DFT results

RPA@r²SCAN run on SiGeS2Se2 (P1, No. 1) finished: mixing enthalpy with respect to Cc GeSSe and Cc SiSSe = -1.186 meV/atom